DFT results

## MgGa$_4$O$_7$ (C2/c, #15), dysprosium-for-magnesium substitution (Dy$_{\mathrm{Mg}}$), in the growth environment that most promotes this defect
r2SCAN with HSE06 band edges results
defect formation energy of the +1 charge state for E$_F$ at the valence band edge: -3.02 eV
defect formation energy of the 0 charge state for E$_F$ at the valence band edge: 1.45 eV
defect formation energy of the -1 charge state for E$_F$ at the valence band edge: 6.13 eV

## Al$_2$Se$_3$ (Cc, #9), beryllium-for-aluminum substitution (Be$_{\mathrm{Al}}$), 4a site at x = 0, y = 0.08, z = 0, growth conditions giving the lowest defect formation energy
r2SCAN+rVV10 with HSE06 band edges results
remark: further charges may be stable
defect formation energy of the +1 charge state for E$_F$ at the valence band edge: 1.45 eV
defect formation energy of the 0 charge state for E$_F$ at the valence band edge: 0.76 eV
defect formation energy of the -1 charge state for E$_F$ at the valence band edge: 1.64 eV

## 2H-AlN, phosphorus-for-nitrogen substitution (P$_{\mathrm{N}}$), in the growth environment that most promotes this defect
r2SCAN with HSE06 band edges results
defect formation energy of the -2 charge state for E$_F$ at the valence band edge: 14.83 eV

## RuAsSe (P2$_1$, #4), sulfur-for-selenium substitution (S$_{\mathrm{Se}}$), 2a site at x = 0.16, y = 0.37, z = 0.57, growth conditions giving the lowest defect formation energy
r2SCAN with HSE06 band edges results
defect formation energy of the 0 charge state for E$_F$ at the valence band edge: 0.02 eV

## LiTlS (P4/nmm, #129), fluorine-for-sulfur substitution (F$_{\mathrm{S}}$), in the growth environment that most promotes this defect
r2SCAN+rVV10 with HSE06 band edges results
defect formation energy of the +1 charge state for E$_F$ at the valence band edge: -0.55 eV
defect formation energy of the 0 charge state for E$_F$ at the valence band edge: 0.95 eV

## CdIn$_4$As$_4$S (R3m, #160), sulfur monovacancy (V$_{\mathrm{S}}$), in the growth environment that most promotes this defect
r2SCAN+rVV10 with HSE06 band edges results
remark: further charges may be stable
defect formation energy of the +2 charge state for E$_F$ at the valence band edge: 1.28 eV
defect formation energy of the +1 charge state for E$_F$ at the valence band edge: 1.57 eV
defect formation energy of the 0 charge state for E$_F$ at the valence band edge: 1.22 eV

## zinc-blende SiC, phosphorus-for-silicon substitution (P$_{\mathrm{Si}}$), in the growth environment that most promotes this defect
r2SCAN with HSE06 band edges results
remark: further charges may be stable
defect formation energy of the +1 charge state for E$_F$ at the valence band edge: -1.44 eV
defect formation energy of the 0 charge state for E$_F$ at the valence band edge: 0.75 eV

## ZnInGeAs$_3$ (Cm, #8), antimony-for-germanium substitution (Sb$_{\mathrm{Ge}}$), in the growth environment that most promotes this defect
r2SCAN+rVV10 with HSE06 band edges results
defect formation energy of the +1 charge state for E$_F$ at the valence band edge: 0.27 eV
defect formation energy of the 0 charge state for E$_F$ at the valence band edge: 0.57 eV

## CaIn$_2$P$_2$ (P6$_3$/mmc, #194), germanium-for-phosphorus substitution (Ge$_{\mathrm{P}}$), in the growth environment that most promotes this defect
r2SCAN with HSE06 band edges results
defect formation energy of the 0 charge state for E$_F$ at the valence band edge: 0.52 eV
defect formation energy of the -1 charge state for E$_F$ at the valence band edge: 0.53 eV

## K3VO3S (P21/m), S vacancy, in the growth that favours it most
r2SCAN with HSE06 band edges results
remark: further charges may be stable
defect formation energy of the +2 charge state for E$_F$ at the valence band edge: -1.14 eV
defect formation energy of the +1 charge state for E$_F$ at the valence band edge: -1.25 eV
defect formation energy of the 0 charge state for E$_F$ at the valence band edge: 1.25 eV

## RhPSe (P2$_1$3, #198), hydrogen at an interstitial site (H$_{\mathrm{i}}$), in the growth environment that most promotes this defect
r2SCAN with HSE06 band edges results
defect formation energy of the +1 charge state for E$_F$ at the valence band edge: 0.81 eV
defect formation energy of the -1 charge state for E$_F$ at the valence band edge: 3.30 eV

## C$_{10}$H$_{12}$CdN$_4$O$_4$ (P$\bar{1}$, #2), oxygen monovacancy (V$_{\mathrm{O}}$), chemical potentials from equilibrium with the compound's decomposition products, position 2i, (x, y, z) = (0.13, 0.29, 0.89)
r2SCAN+rVV10 with HSE06 band edges results
defect formation energy of the +2 charge state for E$_F$ at the valence band edge: -1.19 eV
defect formation energy of the +1 charge state for E$_F$ at the valence band edge: 0.90 eV
defect formation energy of the 0 charge state for E$_F$ at the valence band edge: 2.07 eV
defect formation energy of the -1 charge state for E$_F$ at the valence band edge: 6.22 eV

## CuGa$_3$As$_2$Te$_2$ (P$\bar{4}$m2, #115), hydrogen at an interstitial site (H$_{\mathrm{i}}$), in the growth environment that most promotes this defect
r2SCAN+rVV10 with HSE06 band edges results
defect formation energy of the +1 charge state for E$_F$ at the valence band edge: 1.57 eV
defect formation energy of the -1 charge state for E$_F$ at the valence band edge: 2.39 eV

## LaAgOTe (P4/nmm, #129), fluorine-for-tellurium substitution (F$_{\mathrm{Te}}$), in the growth environment that most promotes this defect
r2SCAN with HSE06 band edges results
remark: further charges may be stable
defect formation energy of the +1 charge state for E$_F$ at the valence band edge: 1.45 eV
defect formation energy of the 0 charge state for E$_F$ at the valence band edge: 2.27 eV
defect formation energy of the -1 charge state for E$_F$ at the valence band edge: 3.12 eV
defect formation energy of the -2 charge state for E$_F$ at the valence band edge: 5.11 eV
defect formation energy of the -3 charge state for E$_F$ at the valence band edge: 7.08 eV

## ordered Mg$_{0.5}$Cd$_{0.5}$Te$_{0.5}$Se$_{0.5}$ (R3m, #160), fluorine-for-tellurium substitution (F$_{\mathrm{Te}}$), in the growth environment that most promotes this defect
r2SCAN+rVV10 with HSE06 band edges results
defect formation energy of the +1 charge state for E$_F$ at the valence band edge: 1.17 eV
defect formation energy of the 0 charge state for E$_F$ at the valence band edge: 2.25 eV
defect formation energy of the -1 charge state for E$_F$ at the valence band edge: 2.83 eV
defect formation energy of the -2 charge state for E$_F$ at the valence band edge: 5.24 eV

## Cu$_2$ZnIn$_2$S$_5$ (Cm, #8), antisite zinc on the copper sublattice (Zn$_{\mathrm{Cu}}$), 2a site at x = 0, y = 0, z = 0, growth conditions giving the lowest defect formation energy
r2SCAN with HSE06 band edges results
defect formation energy of the +1 charge state for E$_F$ at the valence band edge: -0.62 eV
defect formation energy of the 0 charge state for E$_F$ at the valence band edge: 0.52 eV

## HgCd$_2$Te$_2$Se (Cmc2$_1$, #36), nitrogen-for-selenium substitution (N$_{\mathrm{Se}}$), in the growth environment that most promotes this defect
r2SCAN+rVV10 with HSE06 band edges results
defect formation energy of the 0 charge state for E$_F$ at the valence band edge: 4.00 eV
defect formation energy of the -1 charge state for E$_F$ at the valence band edge: 4.02 eV

## defect chalcopyrite CdAl$_2$Te$_4$, antisite tellurium on the cadmium sublattice (Te$_{\mathrm{Cd}}$), in the growth environment that most promotes this defect
r2SCAN+rVV10 with HSE06 band edges results
remark: further charges may be stable
defect formation energy of the +2 charge state for E$_F$ at the valence band edge: 0.30 eV
defect formation energy of the +1 charge state for E$_F$ at the valence band edge: 0.54 eV
defect formation energy of the 0 charge state for E$_F$ at the valence band edge: 1.25 eV
defect formation energy of the -1 charge state for E$_F$ at the valence band edge: 2.89 eV
defect formation energy of the -2 charge state for E$_F$ at the valence band edge: 4.46 eV

## NdBi2O4Br (P4/mmm), F on O's site, in the growth that favours it most
r2SCAN with HSE06 band edges results
defect formation energy of the +1 charge state for E$_F$ at the valence band edge: -1.81 eV
defect formation energy of the 0 charge state for E$_F$ at the valence band edge: 0.33 eV

## MgGeO3 (Pbca), Ge on Mg's site, site 8c at 0.15 0.12 0.16, in the growth that favours it most
r2SCAN with HSE06 band edges results
remark: further charges may be stable
defect formation energy of the +2 charge state for E$_F$ at the valence band edge: -5.07 eV
defect formation energy of the +1 charge state for E$_F$ at the valence band edge: -1.34 eV
defect formation energy of the 0 charge state for E$_F$ at the valence band edge: 2.09 eV

## CaF2 (Pnma), Na on Ca's site, in the growth that favours it most
r2SCAN with HSE06 band edges results
remark: further charges may be stable
defect formation energy of the 0 charge state for E$_F$ at the valence band edge: 0.39 eV
defect formation energy of the -1 charge state for E$_F$ at the valence band edge: 2.92 eV

## CdZn$_2$Te$_3$ (Cc, #9), indium-for-cadmium substitution (In$_{\mathrm{Cd}}$), in the growth environment that most promotes this defect
r2SCAN+rVV10 with HSE06 band edges results
defect formation energy of the +1 charge state for E$_F$ at the valence band edge: -0.71 eV
defect formation energy of the -1 charge state for E$_F$ at the valence band edge: 2.82 eV

## Cs$_5$BiMo$_4$O$_{16}$ (C2/c, #15), tin-for-bismuth substitution (Sn$_{\mathrm{Bi}}$), in the growth environment that most promotes this defect
r2SCAN with HSE06 band edges results
defect formation energy of the +1 charge state for E$_F$ at the valence band edge: -2.49 eV
defect formation energy of the 0 charge state for E$_F$ at the valence band edge: 1.23 eV
defect formation energy of the -1 charge state for E$_F$ at the valence band edge: 3.72 eV

## Ba2MgBiSb (Cmc21), O on Sb's site, in the growth that favours it most
r2SCAN+rVV10 with HSE06 band edges results
defect formation energy of the +1 charge state for E$_F$ at the valence band edge: 1.88 eV